When AgAs₂Ga₃Se₂ [P-4m2] (at 600 K) is calculated with r2SCAN, the median phonon group velocity (heat-carrying modes, κ_max direction) is 1.4 km/s and the κ-weighted median phonon lifetime for transport along the most conductive direction is 2.8 ps. When BeTe [R-3m] (at 300 K) is calculated with r²SCAN+rVV10, the median velocity of phonons carrying heat along the worst-conducting direction is 1.2 km/s and the median lifetime of the phonons responsible for heat conduction along the hardest heat-flow direction is 74 ps. When CsSnSe3 [P-1] (at 300 K) is calculated with r²SCAN+rVV10, the median phonon group velocity (heat-carrying modes, κ_max direction) is 1.2 km/s and the κ-weighted median phonon lifetime for transport along the most conductive direction is 6.8 ps. We ran r2SCAN on F₂O₃Sr₂Ti [P4/nmm] (at 300 K) and found that its median phonon group velocity (heat-carrying modes, κ_max direction) is 2.3 km/s and its κ-weighted median phonon lifetime for transport along the most conductive direction is 1.7 ps. We ran r2SCAN on Nb₄O₆Sr [P4/mmm] (at 300 K) and found that its median velocity of phonons carrying heat along the worst-conducting direction is 2.5 km/s and its median lifetime of the phonons responsible for heat conduction along the hardest heat-flow direction is 9.6 ps. When BaCuF₅ [Immm] (at 300 K) is calculated with r2SCAN, the median phonon group velocity (heat-carrying modes, κ_max direction) is 1.9 km/s and the κ-weighted median phonon lifetime for transport along the most conductive direction is 1.2 ps. We ran r²SCAN+U on CaMnO₆Sb [P-31c] (at 600 K) and found that its median phonon group velocity (heat-carrying modes, κ_max direction) is 2.5 km/s and its κ-weighted median phonon lifetime for transport along the most conductive direction is 3.3 ps. We ran r²SCAN+rVV10 on AlGeSe [R-3m] (at 300 K) and found that its median phonon group velocity (heat-carrying modes, κ_max direction) is 2.0 km/s and its κ-weighted median phonon lifetime for transport along the most conductive direction is 42 ps. We ran r²SCAN+rVV10 on Br₃IrTe₆ [R-3c] (at 300 K) and found that its median velocity of phonons carrying heat along the worst-conducting direction is 0.87 km/s and its median lifetime of the phonons responsible for heat conduction along the hardest heat-flow direction is 21 ps. When WMoSe4 [P-6m2] (at 300 K) is calculated with r²SCAN+rVV10, the median phonon group velocity (heat-carrying modes, κ_max direction) is 2.3 km/s and the κ-weighted median phonon lifetime for transport along the most conductive direction is 43 ps. We ran r²SCAN+rVV10 on Au3F8 [P21/c] (at 300 K) and found that its median velocity of phonons carrying heat along the worst-conducting direction is 0.90 km/s and its median lifetime of the phonons responsible for heat conduction along the hardest heat-flow direction is 9.8 ps. When B₄InO₇ [Pmn2₁] (at 300 K) is calculated with r2SCAN, the median velocity of phonons carrying heat along the worst-conducting direction is 2.0 km/s and the median lifetime of the phonons responsible for heat conduction along the hardest heat-flow direction is 2.4 ps. When CrB-type GeY (at 600 K) is calculated with r2SCAN, the median phonon group velocity (heat-carrying modes, κ_max direction) is 1.9 km/s and the κ-weighted median phonon lifetime for transport along the most conductive direction is 6.2 ps. When 1T-Se₂Zr [P-3m1] (at 300 K) is calculated with r²SCAN+rVV10, the median phonon group velocity (heat-carrying modes, κ_max direction) is 2.3 km/s and the κ-weighted median phonon lifetime for transport along the most conductive direction is 16 ps. When BaBiIO₂ [Cmcm] (at 600 K) is calculated with r2SCAN, the median phonon group velocity (heat-carrying modes, κ_max direction) is 1.6 km/s and the κ-weighted median phonon lifetime for transport along the most conductive direction is 4.3 ps. When P [P-3m1] (at 300 K) is calculated with r²SCAN+rVV10, the median phonon group velocity (heat-carrying modes, κ_max direction) is 3.5 km/s and the κ-weighted median phonon lifetime for transport along the most conductive direction is 23 ps. When BrCrS [Pmmn] (at 600 K) is calculated with r²SCAN+rVV10, the median phonon group velocity (heat-carrying modes, κ_max direction) is 2.4 km/s and the κ-weighted median phonon lifetime for transport along the most conductive direction is 5.9 ps. When YCoC [P42/mmc] (at 300 K) is calculated with r2SCAN, the median velocity of phonons carrying heat along the worst-conducting direction is 1.6 km/s and the median lifetime of the phonons responsible for heat conduction along the hardest heat-flow direction is 28 ps. When HfGe2 [Cmcm] (at 300 K) is calculated with r2SCAN, the median velocity of phonons carrying heat along the worst-conducting direction is 1.9 km/s and the median lifetime of the phonons responsible for heat conduction along the hardest heat-flow direction is 32 ps. We ran r²SCAN+rVV10 on AsP₂Sb [Cm] (at 300 K) and found that its median phonon group velocity (heat-carrying modes, κ_max direction) is 2.1 km/s and its κ-weighted median phonon lifetime for transport along the most conductive direction is 21 ps. When NiO₄Te [Imma] (at 600 K) is calculated with r²SCAN+U, the median velocity of phonons carrying heat along the worst-conducting direction is 2.2 km/s and the median lifetime of the phonons responsible for heat conduction along the hardest heat-flow direction is 7.0 ps. When MnFeSi2O6 [C2/c] (at 300 K) is calculated with r²SCAN+U, the median phonon group velocity (heat-carrying modes, κ_max direction) is 2.5 km/s and the κ-weighted median phonon lifetime for transport along the most conductive direction is 3.0 ps. When CaO₆PdSe [P312] (at 600 K) is calculated with r2SCAN, the median phonon group velocity (heat-carrying modes, κ_max direction) is 2.9 km/s and the κ-weighted median phonon lifetime for transport along the most conductive direction is 5.2 ps. We ran r²SCAN+rVV10 on Gd2Cl3 [C2/m] (at 300 K) and found that its median velocity of phonons carrying heat along the worst-conducting direction is 1.1 km/s and its median lifetime of the phonons responsible for heat conduction along the hardest heat-flow direction is 23 ps. When BaRhRuO6 [P312] (at 600 K) is calculated with r2SCAN, the median phonon group velocity (heat-carrying modes, κ_max direction) is 2.1 km/s and the κ-weighted median phonon lifetime for transport along the most conductive direction is 2.4 ps. We ran r2SCAN on Co₄MnS₈ [C2/m] (at 300 K) and found that its median velocity of phonons carrying heat along the worst-conducting direction is 1.6 km/s and its median lifetime of the phonons responsible for heat conduction along the hardest heat-flow direction is 19 ps. When USb2O6 [C2/m] (at 600 K) is calculated with r²SCAN+rVV10, the median phonon group velocity (heat-carrying modes, κ_max direction) is 2.1 km/s and the κ-weighted median phonon lifetime for transport along the most conductive direction is 2.9 ps. When CrF₄Mg [C2/c] (at 600 K) is calculated with r²SCAN+U, the median velocity of phonons carrying heat along the worst-conducting direction is 1.6 km/s and the median lifetime of the phonons responsible for heat conduction along the hardest heat-flow direction is 1.8 ps. When Ga₂Se₂SrTe₂ [Cccm] (at 300 K) is calculated with r²SCAN+rVV10, the median velocity of phonons carrying heat along the worst-conducting direction is 1.3 km/s and the median lifetime of the phonons responsible for heat conduction along the hardest heat-flow direction is 11 ps. We ran r2SCAN on BiKO₂ [C2/c] (at 300 K) and found that its median velocity of phonons carrying heat along the worst-conducting direction is 1.1 km/s and its median lifetime of the phonons responsible for heat conduction along the hardest heat-flow direction is 19 ps. We ran r2SCAN on Bi₂BrO₄Pr [P4/mmm] (at 300 K) and found that its median velocity of phonons carrying heat along the worst-conducting direction is 1.5 km/s and its median lifetime of the phonons responsible for heat conduction along the hardest heat-flow direction is 45 ps. When As₂HgO₆ [P-31m] (at 600 K) is calculated with r2SCAN, the median velocity of phonons carrying heat along the worst-conducting direction is 1.8 km/s and the median lifetime of the phonons responsible for heat conduction along the hardest heat-flow direction is 4.0 ps.